First-principles data

According to PBEsol on r²SCAN+rVV10 geometries, a substrate-free HfO2 film with a thickness of 6 cation layers, cut parallel to the (001) plane of the polar Pca21 crystal (polar axis c, 1×2 cell, with 2 × (OH⁻ added on the positive face and H⁺ added on the negative face), doped with 1 La for Hf and 1 F for O per 52 Å² cell, dopants in the outermost cation layer at the polarization's negative face) (remark: the same calculation in r2SCAN+rVV10 missed its lab check) has a segregation energy from the film's middle (negative if favorable) of -1.744 eV per La.

At the LDA on r²SCAN+rVV10 geometries level, a free-standing (001) film of 6 cation layers cut from polar orthorhombic (Pca21) Hf0.5Zr0.5O2 (polar axis c, Hf and Zr in alternate planes, 1×2 cell, with 2 × (OH⁻ added on the positive face and H⁺ added on the negative face), doped with 2 La for Hf and 1 O vacancy per 53 Å² cell, dopants in the outermost cation layer at the polarization's negative face) (remark: the same calculation in r2SCAN+rVV10 missed its lab check; the doped film is only metastable with the dopants in the middle) shows a segregation energy from the film's middle (negative if favorable) of -1.072 eV per La.

According to PBEsol on r²SCAN+rVV10 geometries, a free-standing (100) film of 6 cation layers cut from polar orthorhombic (Pca21) ZrO2 (polar axis c, 1×2 cell, bare, doped with 1 La for Zr and 1 interstitial H per 51 Å² cell, dopants in the second cation layer) (remark: the same calculation in r2SCAN+rVV10 missed its lab check; includes a move of the H to the surface) has a segregation energy from the film's middle (negative if favorable) of -0.891 eV per La.